Computed values

Task: estimate the PBEsol result for A15 Cr₃Ge.
Answer: logarithmic mean energy of the phonons that couple 29.6 meV, London penetration depth without defects 50 nm, coherence length without defects 567 nm and product of λ and the phonons' mean square energy 399 meV²